Computed values

Q: What does r2SCAN+rVV10 give for Cu$_{3}$KTe$_{2}$ [C2/m]?
A: The net moment is 0.00 μB per atom.

Task: estimate the HSE06 result for Zr$_{3}$Y$_{4}$O$_{12}$ [P1].
Answer: net moment 0.00 μB per atom

Task: estimate the r2SCAN+rVV10 result for Pb$_{3}$Na$_{2}$S$_{4}$ [C2/m].
Answer: net moment 0.00 μB per atom

Q: What does r2SCAN give for Al$_{2}$NiSr [Cmcm]?
A: The net moment is 0.00 μB per atom.

Task: estimate the r2SCAN result for NbTa$_{3}$Li$_{4}$O$_{12}$ [R3].
Answer: net moment 0.00 μB per atom

Q: What does r2SCAN give for SrPb3O4 [P-62c]?
A: The net moment is 0.00 μB per atom.

Q: What does r2SCAN+rVV10 give for Sn$_{3}$Se$_{4}$ [R$\bar{3}$m]?
A: The net moment is 0.00 μB per atom.

Q: What does r2SCAN give for paranatrolite (Na$_{2}$Al$_{2}$Si$_{3}$O$_{10}$·3H$_{2}$O)?
A: The net moment is 0.00 μB per atom.

Q: What does HSE06 give for hexagonal Nd3AgSiS7 [P63] (remark: 4f moments left out)?
A: The net moment is 0.00 μB per atom.

Task: estimate the r2SCAN+rVV10 result for AuBi$_{5}$Ag$_{18}$Se$_{18}$ [P1].
Answer: net moment 0.00 μB per atom

Q: What does r2SCAN+rVV10 give for AlMn$_{6}$Ge [C2/m]?
A: The net moment is 0.39 μB per atom.

Q: What does optB88-vdW give for Sb$_{4}$TeS$_{2}$ [R$\bar{3}$m]?
A: The net moment is 0.00 μB per atom.